First-principles data

hydrogenated amorphous silicon carbonitride (SiCN:H) with 39% H (modelled as Si36N22C28H54), reaction Si-C + NH3 → Si-NH2 + H-C of one molecule with one Si-C bond, at one 1.85 Å bond picked as typical, with the attacked Si bonded to 1 H, 1 N and 2 C, and the leaving C to 1 H and 3 Si at angles of 106°, 110° and 116° to the bond; r2SCAN+rVV10 (remark: barely checked against measurements; the glass is a bond-switching model; other bonds change too; probably about 0.2 eV too low, to judge by coupled cluster on molecules); transition-state energy relative to the gas-phase molecule and pristine glass 2.86 eV; barrier height from the molecule's lowest-energy configuration adjacent to the bond 3.24 eV
a-SiO$_{2}$ with a surface OH coverage of 4.1 per nm², reaction [C2H2N3]* + HfCp(NMe2)3 → NMe2* + [C2H2N3]Hf(C5H5)(NMe2)2 (HfCp(NMe2)3 = (cyclopentadienyl)tris(dimethylamido)hafnium) at a full inhibitor layer of 1,2,4-triazole (bound by triazole + OH* → C2H2N3* + H2O; 3.4 per nm²), in-plane cell area 1.45 nm²; r2SCAN+rVV10 (remark: not checked against measurements; a higher saddle may lie on the way; an unconfirmed saddle; one patch of a glass that a learned potential made; the slab has a lower form); transition-state energy relative to the separated reactants -0.58 eV; transition-state energy relative to the adsorbed state 0.33 eV
TiN(111) capped by 1 ML O in the next-layer N positions, with one in three O bearing H, reaction O-H* + Hf(NMe2)4 → O-Hf(NMe2)3* + HNMe2 (Hf(NMe2)4 = tetrakis(dimethylamido)hafnium) at a full inhibitor layer of trimethoxy(propyl)silane (bound by Si(nPr)(OMe)3 + H* → SiC5H13O2* + CH4O; 1.8 per nm²), in-plane cell area 1.62 nm²; rev-vdW-DF2//r2SCAN+rVV10 (remark: not checked against measurements; an unconfirmed saddle); transition-state energy relative to the separated reactants 1.87 eV; transition-state energy relative to the adsorbed state 2.67 eV
bilayer-stepped 4H-SiC(000$\bar{1}$), otherwise H-saturated, reaction B(CH3)3(g) → B(CH3)2* + CH3* (dissociative adsorption) at two neighbouring atoms of a step's edge (bare Si and bare Si), in-plane supercell area 2.62 nm²; rev-vdW-DF2//r2SCAN+rVV10 (remark: r2SCAN+rVV10 missed its lab check on barriers; a spin crossing wasn't calculated; a structure isn't fully relaxed; its electronic state is in doubt); transition-state energy relative to the separated reactants -0.91 eV